DFT results

Formula, Space group, Case, Functional, "Calculated energy of the absorption threshold above the fundamental gap, including spin–orbit interaction [eV]", SOC-included refractive index at a wavelength of 589 nm, Optical birefringence at λ = 589 nm with spin-orbit interaction
Ba7Hf4O13(O2)2, C2/c, "gap: HSE06, wavelength: 589, thickness: 500", "an independent-particle absorption spectrum with spin-orbit coupling (r²SCAN, with HSE06's shift)", 0.73, 2.00, 0.011